When the etch step (*O)2Si(OH)2 + HCOOH(g) → (*O)Si(OCHO)(OH)2 + *OH (HCOOH breaking the Si-O back bond; once the site has reacted with 1 H2O) on (101) surface of α-cristobalite SiO2 with a single-silanol density of 4.9 nm⁻² (1.63 nm² surface cell) is calculated with transition-state theory on HSE06-D3(BJ)//r²SCAN+rVV10 (remark: r2SCAN+rVV10 missed its lab check on barriers), the log10 of the rate of passage through the TS in s⁻¹ per free site from the gas-phase reactant at 1 Torr and 250 °C is -6.5, the log10 of the rate of passage through the TS in s⁻¹ per free site from the gas-phase reactant at 1 Torr and 600 °C is -3.7, the log10 k (k in s⁻¹, reaction from the adsorbed state, 25 °C) is -12.7, the log10 k (k in s⁻¹, reaction from the adsorbed state, 250 °C) is -2.1 and the log10 k (k in s⁻¹, reaction from the adsorbed state, 600 °C) is 3.6.

We ran transition-state theory on HSE06-D3(BJ)//r²SCAN+rVV10 on the reaction H(g) + Cl* → HCl(g) (abstraction by a radical) at a surface Si atom on chlorine-terminated Si(001)-2×1 surface (2.36 nm² surface cell) (remark: r2SCAN+rVV10 missed its lab check on barriers) and found that its log rate (base 10, s⁻¹ per free site) with the gas at 1 Torr as the initial state, at 400 °C is 3.3, its log rate (base 10, s⁻¹ per free site) with the gas at 1 Torr as the initial state, at 600 °C is 4.0, its log rate (base 10, s⁻¹ per free site) with the gas at 1 Torr as the initial state, at 800 °C is 4.4 and its log rate (base 10, s⁻¹ per free site) with the gas at 1 Torr as the initial state, at 1000 °C is 4.6.